Calculated properties

chi-WCo₃ (-3% (0001) biaxial strain, out-of-plane dimension fixed) was studied in r2SCAN, where its magnetic moment per atom equals 0.39 μB per atom. Within optB88-vdW, monoclinic PdSe₂ (palladium selenide) (space group P2₁/c, no. 14) ((001) plane strained biaxially by +2%) is found to have a softest optical mode frequency at q = 0 (negative if unstable) of 55.67 cm⁻¹. Within PBEsol, cubic Mo-Pd compound Mo₃Pd (space group Pm-3n, no. 223) (at the lattice parameters of Nb₃Pd) is found to have an electronic density of states near the Fermi level (within about 0.2 eV) of 1.174 states/eV per atom. rhombohedral Ni₃O₈ (nickel oxide) (space group R-3, no. 148) was studied in r2SCAN (remark: not the ground state), where its magnetic moment per atom equals 0.36 μB per atom.